Calculated properties

perovskite KCuF3 in I4/mcm by r2SCAN+U => enthalpy of formation -2.42 eV atom⁻¹
trirutile-type NiTa2O6 by r2SCAN+D3 => enthalpy of formation -2.70 eV atom⁻¹
Lu5In3 in P63/mcm by PET-MAD (a learned potential that was trained on r2SCAN), at its own relaxed structure and not DFT's => enthalpy of formation -0.46 eV atom⁻¹
α-AlH3 by r2SCANh => enthalpy of formation -0.08 eV atom⁻¹ [experiment: formation enthalpy -2.7 kcal/mol (298 K)]
ZrW2O8 in P213 by PBE0 => enthalpy of formation -2.52 eV atom⁻¹
chalcopyrite ZnSiP2 in I-42d by vdW-DF2 => enthalpy of formation -0.35 eV atom⁻¹ [experiment: formation enthalpy -123.9 kJ/mol, or -0.321 eV/atom]
ferberite (FeWO4) in P2/c by r2SCAN+D4 => enthalpy of formation -2.09 eV atom⁻¹ [experiment: formation enthalpy -1.9951 eV/atom (298 K)]
Ba2NiWO6 in Fm-3m by DFT (r2SCAN) => enthalpy of formation -2.63 eV atom⁻¹